Calculated properties

Q: What does r2SCAN+rVV10 give for an adatom of O on free-standing monolayer ZrNCl (β) (remark: the same atoms are lower as another defect; not checked against measurements)?
A: The binding energy of the free neutral atom to the sheet (positive if bound) is 1.46 eV.

Task: estimate the LDA on PBEsol geometries result for H randomly substituted for N in TiN (Fm-3m) (2.9 defects per 100 lattice sites, i.e. 6% of the N sublattice).
Answer: density of states at the Fermi level 0.40 states/(eV atom)

Q: What does a collision-limit estimate on ωB97M-V//PBE0-D3(BJ) give for the gas-phase reaction TeMe(CF3) → TeMe + CF3 (remark: not checked against measurements; spin-orbit coupling is treated only roughly)?
A: The log10 of an upper bound on the high-pressure rate constant in s⁻¹ (200 °C) is -6.1, the log10 of an upper bound on the high-pressure rate constant in s⁻¹ (300 °C) is -1.8 and the log10 of an upper bound on the high-pressure rate constant in s⁻¹ (400 °C) is 1.1.

Q: What does transition-state theory on r2SCAN+rVV10 give for pivalic acid adsorbed on Cu(111) (clean surface) (A = 0.88 nm² per cell)?
A: The Arrhenius activation energy of molecular desorption (250 °C) is 0.75 eV, the log10 of the prefactor of molecular desorption in s⁻¹ (250 °C) is 16.8, the log10 of the rate constant of molecular desorption in s⁻¹ (150 °C) is 7.9, the log10 of the rate constant of molecular desorption in s⁻¹ (250 °C) is 9.6, the log10 of the rate constant of molecular desorption in s⁻¹ (350 °C) is 10.8 and the log10 of the rate constant of molecular desorption in s⁻¹ (450 °C) is 11.6.

Q: What does transition-state theory on r2SCAN+rVV10 give for the reaction O-H* + HfCpCl3 → O-HfCl3* + CpH (HfCpCl3 = trichloro(cyclopentadienyl)hafnium) on β-Si3N4(0001) with mixed OH/NH termination (6.0 and 6.0 groups per nm², respectively) (1.50 nm² supercell, gas pressure 10 Pa) (remark: this method missed its lab check on sticking probabilities; includes a surface proton's move; the slab has a lower form; with estimated vibrations)?
A: The log10 of the prefactor of the reaction from the adsorbed state in s⁻¹ (250 °C) is 13.1 and the log10 of the rate constant of the reaction from the adsorbed state in s⁻¹ (250 °C) is -2.4.

Q: What does ωB97M-V/C-PCM//B3LYP-D4 give for the aqueous cleavage of the Si-O bond of Si(CH3)(OH)2-OSiH3 (a cluster model of a low-k organosilicate) by OH⁻ (3 further explicit waters, etchant at 1 mol/L, associative path) (remark: this method missed its lab check; the change with temperature is unreliable)?
A: The log10 of the Eyring rate per bond in s⁻¹ (80 °C, 1 mol/L of etchant) is 4.1.

Q: What does r²SCAN give for a free-standing (100) slab, 0.19 nm thick, of Rh (Fm-3m) (1-atomic-layer slab) (remark: not checked against measurements; magnetic here, unlike the bulk, perhaps spuriously)?
A: The excess energy over the bulk crystal (0 K) is 2.364 eV/atom and the excess energy per nominal surface area (0 K) is 2.62 J/m².

Q: What does HISS give for amorphous gallium zinc oxide (1:1 Ga:Zn) with one O replaced by N (4-fold O site, pre-defect distances 1.92/1.96 Å to Ga and 2.00/2.21 Å to Zn) (remark: a learned potential made the glass; not checked against measurements, and a related check on crystals missed; one site in one model)?
A: The reaction energy of filling the O vacancy (negative if favourable) (from ½N2, charge 0 when empty and -1 when filled, Fermi level at the conduction band minimum) is -1.89 eV and the reaction energy of filling the O vacancy (negative if favourable) (from ½N2, charge +2 when empty and -1 when filled, Fermi level at the conduction band minimum) is -3.44 eV.